Calculated properties

Formula	Symmetry	Theory	Result
Co4In4Sn2BiSb	Pm	PBEsol+DMFT	largest long-lived d-shell local moment in the paramagnetic state 0.238 μB; maximum equal-time d-shell moment 1.364 μB; quasiparticle mass renormalization 1.357
SrCF	C2/m	r2SCAN+rVV10	calculated minimum direct band gap 4.048 eV
vanadium monoxide	P4/nmm	DFT (PBEsol)	near-Fermi-level density of states (DOS, window half-width ≈ 0.2 eV) 0.763 states/eV per atom; Fermi velocity averaged over the Fermi surface 3.376 10⁵ m/s
Ba2N2Cl	C2/c	PET-MAD-S 1.6 (machine-learned potential)	E_f -1.48 eV atom⁻¹